Calculated properties

Task: estimate the r2SCAN ΔSCF result for a hydroxyl's O at interstitial H (charge +1) in amorphous In-Ga-Zn-O (In:Ga:Zn = 5:1:3) (remark: a learned potential made the glass; without the cell's charged background, about 0.2 eV higher per unit of positive charge; some sites aren't minima in HSE06; some sites include a lasting rearrangement of the glass).
Answer: site-averaged O 1s CLS (25 sites, site BE minus mean O BE in the defect-free film) 1.41 eV, lowest O 1s core-level shift among 25 sites, relative to the mean O 1s binding energy of the defect-free film 0.69 eV, highest O 1s core-level shift among 25 sites, relative to the mean O 1s binding energy of the defect-free film 2.03 eV, average O 1s binding energy of the 8 sites bonded to 2 In and 1 Zn minus the average for O in the defect-free film 1.38 eV and mean O 1s core-level binding-energy shift over the 7 sites bonded to 3 In (relative to the O mean in the defect-free film) 1.32 eV

Task: estimate the HSE06 ΔSCF result for an O atom (bonded to 2 Zn at 1.87 to 1.92 Å and 1 In at 2.03 Å; 2.5 Å from the defect's centre; 0.4 Å into the amorphous InGaZnO4 from the interface) at an O vacancy (charge +2; 2.4 Å into the amorphous InGaZnO4 from the interface) in a stack of a-HfO₂/a-InGaZnO₄ stack (remark: atoms' shifts narrowly missed their lab check; one small model of the interface; includes a wider rearrangement of the stack; atoms move off their sites).
Answer: O 1s BE shift (reference: mean peak position inside the amorphous InGaZnO₄, defect absent) -0.18 eV

Task: estimate the LAK ΔSCF on r2SCAN geometries result for an O atom (of a hydroxyl; neighbours Ga at 2.09 Å (which has 5 O), In at 2.23 Å (5 O), In at 2.35 Å (6 O); H at 1.007 Å; 1.01 Å from the defect) at interstitial H (charge +1; as a hydroxyl; nearest metals Ga at 2.3 Å, In at 2.4 Å, In at 2.6 Å, Ga at 2.7 Å and In at 2.9 Å) in amorphous In-Ga oxide (In:Ga = 1:2) (remark: a learned potential made the glass; without the cell's charged background, about 0.2 eV higher per unit of positive charge).
Answer: oxygen 1s core-level binding energy minus its mean value in the film without defects 0.72 eV

Q: What does r2SCAN ΔSCF give for the Cl_O defect in m-ZrO₂ (charge +3, on the O site with 3 Zr at 2.05 to 2.16 Å, atom: O with 1 Cl at 1.80 Å and 3 Zr at 2.21 to 2.39 Å, 1.8 Å from the defect) (remark: such values missed their lab check; metastable, as the same atoms form a lower defect)?
A: The O 1s binding energy shift with respect to the corresponding site in the pristine bulk is 2.04 eV, the O 1s XPS chemical shift vs. the mean of all oxygen sites in the defect-free crystal is 1.82 eV, the initial-state term of ΔEB(O 1s) (defective minus perfect crystal, same site) is 2.58 eV and the core-hole screening component of the oxygen 1s XPS chemical shift vs. the same crystallographic site in the defect-free crystal is -0.54 eV.